Task: estimate the PBEsol on rescaled r2SCAN geometries result for an isolated 0.67 nm thick (100) slab of NbP (space group I4$_{1}$md, tetragonal) (4-atomic-layer slab, ordered H adsorption on the top side at a coverage of 2.6 × 10¹⁴ atoms/cm², conduction along [001] at 300 K) (remark: not checked against measurements).
Answer: ballistic conductance per unit width at E − E$_{F}$ = -0.2 eV 1.03 G₀/nm, ballistic conductance per unit width at E − E$_{F}$ = -0.1 eV 1.75 G₀/nm, ballistic conductance per unit width at E − E$_{F}$ = +0.1 eV 2.80 G₀/nm and ballistic conductance per unit width at E − E$_{F}$ = +0.2 eV 1.88 G₀/nm

Task: estimate the PBEsol result for the band of the bend of NH bonded to two Si (the 3rd highest in wavenumber of 3 such; one mode per cell) at the reacting site after the step N-HfCl3* + NH3 → N-HfCl2(NH2)* + HCl (earlier: HfCl4 binds at N-H and loses Cl as HCl) on β-Si3N4(0001) with 6.0 NH2 and 6.0 NH per nm² (1.5 nm² cell) (remark: not checked against measurements; the product may have lower forms; less sure, as it couples to atoms that were held; rough, from few k-points).
Answer: in-plane infrared intensity I$_{x}$ + I$_{y}$ per cell 230 km/mol

Task: estimate the HISS result for a nearest-neighbor Al$_\text{Si}$–Zr$_\text{Si}$ pair in alpha-quartz SiO$_{2}$ (μ$_{tot}$(q = +1) = 2 μB, μ$_{tot}$(q = 0) = 1 μB, q = 0 in a metastable atomic configuration) (remark: it has rearranged away from the named sites; the same atoms are lower as another defect).
Answer: ΔQ (+1/0) 14.32 amu^½ Å and max. atomic displacement, +1/0 1.28 Å

Task: estimate the r2SCAN-D4/SMD//B3LYP-D4 result for the reaction HF + Ti(OH)$_{3}$(NHTiF$_{3}$) → TiF$_{4}$ + Ti(OH)$_{3}$(NH$_{2}$) in aqueous solution (un-ionized molecules at 1 M in pure water, without explicit solvation) (remark: checked against only a few measurements; the continuum hydrates HF too weakly).
Answer: change in Gibbs energy on reaction at 25 °C -114.2 kJ mol⁻¹

Task: estimate the optB88-vdW//rev-vdW-DF2 result for CH$_{3}$C(CH$_{3}$)NCH on Al-terminated NiAl(100) (remark: the same calculation in rev-vdW-DF2 missed its lab check).
Answer: reaction energy to form it from the gases CH$_{4}$, NH$_{3}$ and H$_{2}$ 2.49 eV

Q: What does HSE06 give for a Ga vacancy near the interface of Al$_{2}$O$_{3}$ on In$_{0.5}$Ga$_{0.5}$As(001) with As surface termination (8.4 Å deep in In$_{0.5}$Ga$_{0.5}$As at the lower interface 2, As-terminated In$_{0.5}$Ga$_{0.5}$As(001)/Al$_{2}$O$_{3}$, 4 As neighbours) (remark: one site in one model; this method missed its lab check)?
A: The isotropic 75As hyperfine splitting constant of the atom bearing the most spin density, in the -1 charge state is 136.0 MHz.

Q: What does LAK on r2SCAN geometries give for an O atom (bonded to 2 In and 2 Ga at 1.89 to 2.42 Å) in non-crystalline In–Ga–Zn oxide with [In]:[Ga]:[Zn] = 2:3:1 (pristine, quenched model 3) (remark: such values missed their lab check; a learned potential made the glass)?
A: The C_Q(¹⁷O) is 1.96 MHz.

Task: estimate the HSE06 (relaxed in HSE06) result for interstitial H in a non-crystalline In-Ga-Zn mixed oxide (In:Ga:Zn = 1:1:2 by moles of metal) (162-atom model no. 1) (remark: a learned potential made the glass; not checked against measurements; the RPA puts such levels lower in energy).
Answer: +1/-1 transition level depth below the conduction band edge, from the global-minimum site of each charge state -0.47 eV